First-principles data

compound	symmetry	system	theory	remark	result
the reactant complex of the gas-phase oxidative addition Cu(hfac) + HCl → CuH(hfac)Cl	-	singlet; hfac: hexafluoroacetylacetonate	PW6B95-D3(BJ)//ωB97X-D3(BJ)	not checked against measurements	enthalpy at 298 K relative to the separated reactants -58.9 kJ/mol
one additional Br atom incorporated in an amorphous Ti37Al27C36 matrix	-	in one cell, at the most stable site, with nearby atoms Al 2.47, Al 2.76, Ti 2.77, Ti 2.77, Ti 2.87 Å away, without zero-point energy	DFT (r2SCAN)	not checked against measurements; a site's energy may be too low, if the glass itself settled; a most stable site has a host atom moved to another place, and a lower one may have been missed; a learned potential made the glass	solution energy at the most stable site (per atom, from Br2 gas) 0.09 eV
initially clean α-Al2O3(1-102) surface after adsorption of 4.1 HF molecules per nm²	-	removal of one surface atom as H2O(g), periodic surface cell, 1.22 nm² in area	rev-vdW-DF2//r2SCAN+rVV10	not checked against measurements; an upper bound	removal energy (at the easiest site found, with any ligands taken from the surface) 2.39 eV
S absorbed interstitially just under the Si-terminated IrSi(011) surface	-	axis convention b < a < c, θ(S) = 1.3 nm⁻², preferred site between 2.15 and 4.3 Å deep	rev-vdW-DF2	a whole plane shifted sideways, so it may depend on the slab's size	height of S above the clean surface's top atoms -4.39 Å; distance from S to the nearest Si 2.09 Å; distance from S to the nearest Ir 2.22 Å; Bader charge of S -0.63 e
carbon substituting for oxygen near the interface of amorphous SiO2 on amorphous InGaZnO4	-	in the amorphous InGaZnO4, 6.4 Å away from interface 2	HISS	one site in one model; a metastable level in HSE06; the glass itself may hold the carrier; includes a wider rearrangement of the stack; an unsure charge correction; the same calculation in HSE06 missed its lab check	transition level above valence band of amorphous InGaZnO4 (+5/+4) 0.81 eV
wurtzite AlN	P63mc	Y_Al, net magnetization 1 μB (q = +1), 0 μB (q = 0)	DD-r2SCAN	such values missed their lab check	relaxation energy (charge +1, from the geometry of charge 0) 0.77 eV; Huang Rhys factor (charge +1, from the geometry of charge 0) 16; effective phonon energy (charge +1, along the +1/0 configuration coordinate) 41 meV; relaxation energy (charge 0, from the geometry of charge +1) 0.87 eV; Huang Rhys factor (charge 0, from the geometry of charge +1) 17; effective phonon energy (charge 0, along the +1/0 configuration coordinate) 44 meV
amorphous multicomponent oxide with In, Ga and Zn cations in a mole ratio of 3:1:1	-	In atom (bonded to 5 O; 3.99 Å from the defect) at an O vacancy (charge 0; the missing O was bonded to 2 In, 1 Ga and 1 Zn; nearest metals Ga at 1.4 Å, In at 2.0 Å, In at 2.2 Å, Zn at 2.6 Å and Ga at 3.2 Å)	DFT (r2SCAN)	such values missed their lab check, which had only other elements; a learned potential made the glass; it may ionize in a larger cell	quadrupole coupling C_Q of ¹¹⁵In 217 MHz; field-gradient asymmetry η 0.84
clean (001)-oriented slab of monoclinic HfO2	-	etch step *HfF3 + HF(g) → *HfF3-F + H (on 1 OH), where F is shared with Hf (HF splitting its H-F bond; once the site has reacted with 3 HF), periodic surface cell, 1.06 nm² in area	RPBE//r2SCAN+rVV10	not checked against measurements; the surface is metastable, as it has a lower form	adsorption energy before reaction (negative if bound) -0.39 eV; reaction energy (from the separated reactants to the product) -0.77 eV
NiSi	Pnma	added P atom, having taken the site of one Si, which it pushed off	RPBE + defect scattering theory	not checked against measurements; less reliable, as a host atom has left its site; another form has nearly the same energy	residual resistivity in the dilute limit (averaged over directions) 32.6 μΩ cm per at.%
an antiparallel bilayer of GeI2 midway between AbC AcB and AbC BaC stacking	-	sites lettered from the bottom, anions in capitals	optB86b-vdW	not checked against measurements; sensitive to the choice of valence shells	energy relative to AbC AcB stacking 17.15 meV per unit cell; interlayer spacing between the facing atomic planes 3.508 Å
initially bare cubic TaN(100), after adsorbing 5.2 O per nm²	-	0.77 nm² cell	r2SCAN+rVV10	a rebuilt layer, which a real surface needn't reach; the starting surface has a lower form	number of broken back bonds in the cell 16
gaseous MoO(NH2NH)Cl2	-	-	ωB97X-D3(BJ)	-	dipole moment 6.38 D